Simulation summary

Calculations on cleavage of Si3H8* into SiH3SiH2SiH2* + H* on a tetragonal MoSi2(112) slab terminated by Si and pre-covered by 4.0 N(CH3)2 per nm² (in-plane cell area 1.24 nm²) with harmonic transition-state theory on RPBE//rev-vdW-DF2 yield a log10 of the backward rate constant in s⁻¹ (300 °C, per site at unit coverages) of 1.6 and a log10 of the reaction probability per collision from the gas (300 °C, if the layer doesn't block it) of -20.5. Calculations on an O atom (bonded to 3 Ga; 3.22 Å from the defect) at an O vacancy (charge +2; the missing O was bonded to 3 Ga; nearest metals Ga at 1.6 Å, Ga at 2.4 Å, Ga at 3.1 Å, In at 3.3 Å and Ga at 3.6 Å) in amorphous In-Ga mixed oxide with a molar In-to-Ga ratio of 1:5 with LAK on r2SCAN geometries (remark: such values missed their lab check; a learned potential made the glass; includes a lasting rearrangement of the glass) yield a quadrupole coupling C_Q of ¹⁷O of 4.80 MHz. Calculations on substitutional barium on the gallium site in ordered Ga0.875Al0.125As (F-43m) (ordered alloy, 24g site, CN = 4 (As), mean bond 2.46 Å) with hybrid DFT (HSE06) yield a distance from the Ba atom to its nearest neighbour, As (charge +1) of 2.90 Å, a displacement of the Ba atom from the lattice site (charge +1) of 1.15 Å, a distance from the Ba atom to its nearest neighbour, As (charge 0) of 2.93 Å, a displacement of the Ba atom from the lattice site (charge 0) of 0.99 Å, a distance from the Ba atom to its nearest neighbour, As (charge -1) of 2.95 Å and a displacement of the Ba atom from the lattice site (charge -1) of 0.91 Å. Calculations on a Zr atom (in C9H17N2Zr; bonded to 2 N and 5 C, and to 2 O of the surface) of the adsorbed product of the step O-H* + ZrCp(NMe2)3 → O-Zr(C5H5)(NMe2)2* + HNMe2 on hydroxylated monoclinic HfO2 (-111) facet with 2.3 terminal OH and 2.3 μ-OH groups per nm² (at a coverage of 0.76/nm²) with PBEsol ΔSCF on r2SCAN+rVV10 geometries (remark: not checked against measurements; the product may have lower forms; less sure for a transition metal in a compound) yield a core-level Zr 3d5/2 binding-energy shift (relative to Zr bonded to 3 N and 5 C in gaseous ZrCp(NMe2)3) of 0.62 eV. With HSE06 on r2SCAN geometries, we obtain for an O atom (bonded to 1 In, 1 Ga and 2 Zn; 3.87 Å from the defect) at interstitial H (charge -1; as a hydroxyl; nearest metals Ga at 2.5 Å, Zn at 2.7 Å, Ga at 2.8 Å, Zn at 2.9 Å and In at 2.9 Å) in amorphous In-Ga-Zn oxide (In:Ga:Zn = 1:3:6) (remark: such values missed their lab check; a learned potential made the glass; metals trap two of the electrons, and in HSE06 such forms are almost never as stable as charge +1; includes a lasting rearrangement of the glass) a quadrupole coupling C_Q of ¹⁷O of -2.48 MHz. With HSE06 on r2SCAN geometries, we obtain for an O atom (bonded to 3 Ga; 3.02 Å from the defect) at an O vacancy holding one H (charge -1; as H on metal; the missing O was bonded to 3 Ga; nearest metals Ga at 1.7 Å, Ga at 1.7 Å, Ga at 1.7 Å, Ga at 3.5 Å and Ga at 3.7 Å) in amorphous 1:4:1 indium-gallium-zinc oxide (remark: such values missed their lab check; a learned potential made the glass; metals trap two of the electrons, and in HSE06 such forms are almost never as stable as charge +1) a quadrupole coupling C_Q of ¹⁷O of 4.54 MHz. With DFT (PBEsol), we obtain for Mo on Au's site next to a vacancy of Au in Au (Fm-3m) (in the lowest form on its migration path) (remark: this method missed its lab check) a lowest principal value of the elastic dipole (positive if it expands the crystal) of -8.8 eV, a middle principal value of the elastic dipole (positive if it expands the crystal) of -8.5 eV and a highest principal value of the elastic dipole (positive if it expands the crystal) of -8.5 eV. Calculations on a slab model of the orthorhombic Pca21 ZrO2 (100) surface (free-standing, 6 cation layers) (polarization along c, 1×2 supercell of 51 Å², unpassivated, 1 Y on Zr sites plus 1 H_i, dopants in the first subsurface cation layer) with r2SCAN+rVV10 (remark: not checked against measurements; the doped film is only metastable; includes a move of the H to the surface) yield a mean change on doping in the bond vectors of cation layer 1 (counted from the face near the dopants) of 0.19 Å, a mean change on doping in the bond vectors of cation layer 2 (counted from the face near the dopants) of 0.12 Å, a mean change on doping in the bond vectors of cation layer 3 (counted from the face near the dopants) of 0.04 Å, a mean change on doping in the bond vectors of cation layer 4 (counted from the face near the dopants) of 0.01 Å, a mean change on doping in the bond vectors of cation layer 5 (counted from the face near the dopants) of 0.00 Å and a mean change on doping in the bond vectors of cation layer 6 (counted from the face near the dopants) of 0.00 Å.